At the HSE06 hybrid DFT level, CuSiP2 in I-42d shows a theoretical VBM–CBM gap of 0.00 eV.